Ni(CH2CHCH2)2* → Ni(CH2CHCH2)(CH2CHCH)* + H* on the Ni-terminated δ-Ni2Si(100) surface (b < a < c setting) with 5.7 Cl/nm² preadsorbed, simulation cell of 1.05 nm² in the surface plane by rev-vdW-DF2 (remark: this method missed its lab check on clean surfaces' barriers) -> activation barrier from the adsorbed reactant 1.05 eV, energy of the transition state relative to the gas-phase reactant -0.62 eV
gaseous Pd(NH2)(acac), name: (acetylacetonato)(amido)palladium by binary-encounter-Bethe (BEB) theory on G0W0 levels//ωB97X-D3(BJ) (remark: not checked against measurements) -> total electron-impact ionization cross section at 70 eV 25.5 Å², total electron-impact ionization cross section at 100 eV 25.2 Å², total electron-impact ionization cross section at 200 eV 20.7 Å², total electron-impact ionization cross section at 500 eV 12.5 Å², total electron-impact ionization cross section at 1000 eV 7.66 Å²
pristine Al(111), Cl atom (in Cl4Ta; bonded to Ta; one of 2 alike) of the adsorbed product of the step TaCl5 → TaCl4* + Cl*, surface coverage 0.91 nm⁻² by r2SCAN+rVV10 (remark: the product may have lower forms) -> bond length Cl-Ta 2.34 Å, height above the adsorbate-free surface's top heavy atom 3.1 Å
bare Ru(0001), band of the N-C stretch of CH3 bonded to N (mixed with the N-C stretch of CH2 bonded to N and Ru; one mode per cell) at the reacting site after the step NMe2* → MeN=CH2* + H* (earlier: NMe2 is adsorbed alone), 1.0 nm² cell by rev-vdW-DF2 (remark: not checked against measurements; the product may have lower forms) -> infrared intensity (per cell, field normal to the surface) 4.7 km/mol
ScF3(100) at its sixfold site, reaction Sc* + F* + SiI4(g) → ScI* + SiFI3(g) at a top Sc atom (originally bonded to 6 F), 1.62 nm² cell by ωB97M-V//r2SCAN+rVV10 (remark: not checked against measurements) -> reaction energy of the ligand's uptake -0.62 eV
cubic GaSb (gallium antimonide) (F-43m, cubic), O_i at the 90° Sb-core Shockley partial, Burgers vector 1/6⟨112⟩, line along ⟨110⟩, glide plane (111), core structure: glide set, with the double-period reconstruction, one defect per 17.3 Å of line by r²SCAN -> distance from O to its nearest atom (at the core, charge 0) 1.83 Å, Löwdin charge of O (at the core, charge 0) -0.78 e, distance of its best site from the core's centre (charge 0) 3.0 Å, excess Voronoi volume of its best site in the clean core (charge 0) 4.5 %
amorphous SiO_x network with stoichiometry x = 1.5 (represented by Si44O66), one triplet O2 molecule, site of lowest insertion energy in one supercell, nearest atom of the unperturbed glass 2.99 Å from its center, tightest contact O–O 2.93 Å by rev-vdW-DF2 on r2SCAN+rVV10 geometries (remark: not checked against measurements; the glass is a bond-switching model; the search can miss sites where the gas takes an electron or reacts) -> solution energy (from the free gas, negative if bound) -0.27 eV
an O vacancy with added N near the interface of amorphous Al2O3 on ZnO(11-20), 0.5 Å into the ZnO from interface 1 by HSE (remark: one site in one model; a metastable level; this method missed its lab check) -> transition level above valence band of ZnO (+2/+1) 0.78 eV, transition level above valence band of ZnO (+1/0) 1.00 eV, transition level above valence band of ZnO (0/-1) 1.04 eV
GaN (gallium nitride), Cd_Ga, charge 0, spin 1/2, about Cs symmetry, nucleus: N with 3 Ga at 1.90 to 1.92 Å and 1 Cd at 2.14 Å, 3.56 Å from the atom with the most spin, mean of 2 alike by DD-PBE0 on HSE06 geometries -> isotropic ¹⁴N hyperfine coupling a 1.44 MHz, axial ¹⁴N hyperfine coupling b (A∥ = a + 2b) 3.07 MHz, quadrupole coupling eQVzz/h of ¹⁴N -0.77 MHz, net spin on the atom (in its Voronoi cell) 0.056 electrons
4H-silicon carbide (P63mc, hexagonal), chlorine-on-carbon substitution next to a vanadium-on-silicon substitution, on the quasi-cubic site of C and the quasi-cubic site of Si, net spin 3 μB at charge +1 and 2 μB at charge 0 by HISS (remark: the spin is unsure; a lower electronic state was found; such values missed their lab check) -> relaxation energy (charge +1, from the geometry of charge 0) 0.59 eV, Huang Rhys factor (charge +1, from the geometry of charge 0) 9.7, effective phonon energy (charge +1, along the +1/0 configuration coordinate) 56 meV, relaxation energy (charge 0, from the geometry of charge +1) 0.38 eV, Huang Rhys factor (charge 0, from the geometry of charge +1) 6.0, effective phonon energy (charge 0, along the +1/0 configuration coordinate) 55 meV
HfZrO4 (Pc), Y on Zr's site next to Y on Zr's site, polar orthorhombic phase, Hf and Zr in alternate (001) planes, charge -1, spin 1/2, about C1 symmetry, nucleus: O with 2 Hf at 2.10 to 2.17 Å, 1 O at 2.38 Å and 1 Y at 2.40 Å, with the most spin by PBEsol on HSE06 geometries (remark: this charge is never the stable one) -> isotropic ¹⁷O hyperfine coupling a -24.7 MHz, axial ¹⁷O hyperfine coupling b (A∥ = a + 2b) -72.7 MHz, quadrupole coupling eQVzz/h of ¹⁷O -7.34 MHz, net spin on the atom (in its Voronoi cell) 0.480 electrons
amorphous multicomponent oxide with In, Ga and Zn cations in a mole ratio of 1:2:1, Ga atom (bonded to 5 O at 1.85 to 2.14 Å), defect-free quenched configuration #7 by LAK on r2SCAN geometries (remark: such values missed their lab check; a learned potential made the glass) -> quadrupole coupling C_Q of ⁷¹Ga -23.0 MHz
the aqueous cleavage of the Si-Ge bond of SiH(GeH3)(OH)-GeH3 (a cluster model of SiGe) by water (helped by H3PO4), 3 further explicit waters, etchant at 1 mol/L, direct path with no adduct by ωB97M-V/SMD//B3LYP-D4 (remark: this method missed its lab check; ωB97M-V's barriers for Ge and SiGe are far above those from measured etch rates) -> gas-phase electronic part of the Gibbs energy barrier at 25 °C 53.9 kJ/mol, continuum solvation part of the Gibbs energy barrier at 25 °C -19.2 kJ/mol, zero-point part of the Gibbs energy barrier at 25 °C 3.8 kJ/mol, thermal enthalpy part of the Gibbs energy barrier at 25 °C -2.9 kJ/mol, entropic (-TΔS) part of the Gibbs energy barrier at 25 °C 61.7 kJ/mol
electron-induced dipolar dissociation of gaseous BCl2(NC4H8) into Cl⁻ and BCl(NC4H8)⁺, ligand: pyrrolidino by r2SCAN-D4//ωB97X-D3(BJ) (remark: not checked against measurements) -> thermochemical threshold energy at 0 K 7.82 eV
AbbA CbbC In2SSe homobilayer of GaSe-type layers, sequence S-In-In-Se / Se-In-In-S from the bottom up, atomic planes listed from the bottom, A/B/C for anions and a/b/c for cations by rev-vdW-DF2 (remark: not checked against measurements; sensitive to the choice of valence shells) -> energy relative to AbbA BaaB stacking -3.87 meV per unit cell, interlayer spacing between the facing atomic planes 3.008 Å
hydroxylated (101) face of α-cristobalite (SiO2) bearing 4.9 Q³ silanols per nm², etch step (*O)ZrF3 + HCl(g) → *OH + ZrClF3(g) (HCl breaking the last Zr-O back bond; once the site has reacted with 2 HF; Zr in place of the reacting Si atom; the site also has a dative bond to *OH), periodic slab with a lateral area of 1.63 nm² by HSE06-D3(BJ)//r2SCAN+rVV10 (remark: r2SCAN+rVV10 missed its lab check on barriers) -> activation barrier (from the adsorbed state) 0.40 eV, transition-state energy (relative to the separated reactants) 0.12 eV, reverse barrier (from the adsorbed products) 0.41 eV, overall barrier (largest rise from any state to a later one, desorption included) 1.40 eV
second transition state in the aqueous cleavage of the Sn-O bond of Sn(OH)3-OIn(OH)2(H2O) (a cluster model of an oxide of In, Ga, Zn or Sn, such as IGZO or ITO) by HCl, 3 further explicit waters, etchant at 1 mol/L, its parts already together, a path on which the metal first binds the new group; at this point: Sn-O breaks by ωB97M-V/SMD//B3LYP-D4 -> Sn-O Wiberg bond order (bond to the leaving group) 0.05
GaP (F-43m), interstitial He at the coherent twin boundary on (111), a rotation twin, charge 0 by PBEsol on rescaled r2SCAN geometries (VASP) (remark: not checked against measurements) -> segregation energy (on the lowest site in the fault, negative if bound) -0.208 eV
tetragonal ordered AlSb0.5As0.5 (P-4m2, tetragonal), Ir_Al, ordered alloy by DD-RSH-CAM -> highest stable charge 1 e, lowest stable charge -1 e
the gas-phase ion-pair formation e⁻ + Ta(NMe2)2 → Ta(NMe2)⁻ + NMe2⁺ (rearranged) + e⁻ by CCSD(T)//ωB97X-D3(BJ) (remark: not checked against measurements) -> thermochemical threshold energy at 0 K 9.49 eV
amorphous multicomponent oxide with In, Ga and Zn cations in a mole ratio of 2:1:3, O atom (neighbours Zn at 1.86 Å (which has 3 O), Zn at 1.97 Å (4 O), Zn at 2.05 Å (3 O), Zn at 2.07 Å (4 O); 2.51 Å from the defect) at an O vacancy holding two H (charge 0; as two H on metals; the missing O was bonded to 2 In and 2 Zn; nearest metals In at 2.2 Å, In at 2.2 Å, Zn at 2.4 Å, Zn at 3.1 Å and Zn at 3.1 Å) by LAK on r2SCAN geometries (remark: such values missed their lab check; a learned potential made the glass) -> quadrupole coupling C_Q of ¹⁷O -1.22 MHz, field-gradient asymmetry η 0.74
TaN (P-6m2), Sb migration by the vacancy mechanism, on N's site, paired with a vacancy of N by r²SCAN (remark: a structure wasn't relaxed in its final electronic state) -> Bader charge of Sb (in the lowest state) -0.80 e, magnetic moment of Sb (in the lowest state) 0 μB, relaxation volume (in the lowest state) 21.9 Å³, shortest Sb-Ta distance (in the lowest state) 2.44 Å, shortest Sb-N distance (in the lowest state) 3.00 Å
solid Mn2(C9H20N3)2(hmds)2 (C9H20N3 has SMILES CCN(CC)C(=[N-])N(CC)CC), molecular crystal, space group P-1, 2 formula units per primitive cell by rev-vdW-DF2 (remark: the crystal's bond lengths may be wrong, to judge by measurements) -> density 1.175 g/cm³
cubic ordered Mg0.25Zn0.75Se (P-43m, cubic), Fe_i, ordered alloy by r2SCAN with HSE06 band edges (remark: a lower state may be missing; a further charge may be stable; a charge may not be stable) -> highest stable charge 3 e
tetragonal Pt2Si (diplatinum silicide) (I4/mmm, tetragonal), unsupported nanowire of diameter 0.92 nm with its axis along [110], made, 24-atom Pt16Si8 repeat unit, axial transport at 300 K by RPBE on rescaled r2SCAN geometries (remark: not checked against measurements) -> ballistic conductance (Fermi level shifted by -0.2 eV) 3.67 G₀, ballistic conductance (Fermi level shifted by -0.1 eV) 2.55 G₀, ballistic conductance (Fermi level shifted by +0.1 eV) 3.09 G₀, ballistic conductance (Fermi level shifted by +0.2 eV) 3.99 G₀
Au self-diffusion along the Σ5 (001) twist grain boundary in fcc Au by GGA-PBEsol (remark: the same calculation in r2SCAN missed its lab check; may depend on the cell's width) -> migration barrier of the Au self-interstitial (along [310]) 0.29 eV, migration barrier of the Au self-interstitial (along [-130]) 0.29 eV
gas-phase protolysis NbH3Cp2 + HCOOH → NbH3(HCOO)Cp + CpH by transition-state theory with Eckart tunneling on ωB97M-V//ωB97X-D3(BJ) (remark: this method missed its lab check on rates; part of the path wasn't followed, so the barrier may be higher) -> log10 of the reaction probability per collision (100 °C, high-pressure limit) -27.0, log10 of the reaction probability per collision (200 °C, high-pressure limit) -22.3, log10 of the reaction probability per collision (300 °C, high-pressure limit) -19.2, log10 of the reaction probability per collision (400 °C, high-pressure limit) -17.0
uncharged aqueous species [Cd(C2H3O2)2(H2O)3], distorted octahedral, singlet, ligand bound by 3 carboxyl O; ligand, in any protonation state: acetate by ωB97M-V/SMD//B3LYP-D4 with no outer waters -> HOMO energy -10.089 eV, LUMO energy (may be a diffuse state) 0.573 eV, continuum solvation energy -118.1 kJ/mol, dipole moment 6.45 D
Ga-Zn-O in the amorphous phase (Ga:Zn at. ratio 5:1), O atom (bonded to 2 Ga and 1 Zn; 3.16 Å from the defect) at interstitial H (charge -1; as H on metal; nearest metals Ga at 1.7 Å, Zn at 1.7 Å, Ga at 3.0 Å, Ga at 3.1 Å and Ga at 3.2 Å) by r²SCAN (remark: such values missed their lab check; a learned potential made the glass; usually not the lowest form at this charge; includes a lasting rearrangement of the glass) -> quadrupole coupling C_Q of ¹⁷O 6.29 MHz, field-gradient asymmetry η 0.17
Si–Si bond cleavage in the silicon cluster model SiH2(OH)-SiH3 by HF2⁻ in the presence of NH4⁺ in aqueous solution, reactants plus 3 explicit H2O, preformed etchant complex conc. 1 M, associative mechanism by ωB97M-V/SMD//B3LYP-D4 (remark: this method missed its lab check) -> electronic energy of the reactant complex relative to the separated reactants -27.9 kJ/mol, electronic energy of the first intermediate relative to the separated reactants (adduct) -43.5 kJ/mol, electronic energy of the second transition state relative to the separated reactants (Si-F forms) -4.2 kJ/mol, electronic energy of the second intermediate relative to the separated reactants (adduct) -21.1 kJ/mol, electronic energy of the third transition state relative to the separated reactants (Si-Si breaks) 4.3 kJ/mol, electronic energy of the third intermediate relative to the separated reactants (with the bond broken and a new group on the center) -14.1 kJ/mol
interfacial Si vacancy (V_Si) at SiO2/Si(001), model 3, Δz = 2.1 Å into Si from interface 1, site with coordination 4 (all Si) by TASK (remark: one site in one model; the defect moves or rebonds away from this site; includes a wider rearrangement of the stack; its rebonding leaves an atom further out short of a bond; the same calculation in HSE06 missed its lab check) -> effective correlation energy U (charge +1) 0.74 eV, effective correlation energy U (charge 0) 0.14 eV, effective correlation energy U (charge -1) 0.71 eV
isolated h-BN monolayer, one impact of a neutral 25 eV H atom, incident along the normal, aimed at a point 0.1 Å from the highest B atom, on a line that passes 0.10 Å from B at the top and 1.38 Å from N at the top, slab at 0 K by r2SCAN molecular dynamics (remark: not checked against measurements; one trajectory, not a mean) -> number of the slab's bonds left broken 0.00